Simulation summary

hcp-Ti STGB (11$\bar{2}$1)[1$\bar{1}$00] with O solute, solute concentration at the boundary of 1 atom/0.74 nm²
functional: DFT-r2SCAN
remark: not checked against measurements; the host has moments that may be an artifact
free-surface segregation energy from an interstitial site in bulk Ti (negative if bound) (solute at its most stable site on either fracture surface): -0.06 eV